First-principles data

Calculations on WTiTe₄ (Cmm2) with OFR2 yield a density of states within about 0.2 eV of the Fermi level of 0.595 states/eV per atom.